Computed values

compound  system  theory  remark  quadrupole coupling C_Q of ¹⁷O [MHz]
InGaZnO4 (amorphous, quench rate = 3 K/ps)  O atom (bonded to 3 In and 1 Zn; 3.70 Å from the defect) at an O vacancy holding one H (charge -1; as H on metal; the missing O was bonded to 2 Ga and 1 Zn; nearest metals Ga at 1.6 Å, Zn at 1.7 Å, Ga at 2.1 Å, Ga at 3.1 Å and Zn at 3.5 Å)  HSE06 on r2SCAN geometries  such values missed their lab check; a learned potential made the glass; it may ionize in a larger cell; metals trap two of the electrons, and in HSE06 such forms are almost never as stable as charge +1  -2.71